Crystal, Space group, System, Theory, Result
TiPtS4, P2/m, -, PET-OMAD-S+D3(BJ) (machine-learned potential), V/N 16.9 Å3/atom
α-LiBi, -, pressure: 1 GPa, r²SCAN, V/N 23.3 Å3/atom
ordered Sb2Se0.5Te2.5, P1, +1% equibiaxial strain in (100), r2SCAN+D3(BJ), longest Sb–X distance (X = first-shell neighbor) 3.230 angstrom; strain component in the direction normal to (100) -0.479 %
NaAuBr2, R-3m, pressure: 1 GPa, WC, V/N 24.0 Å3/atom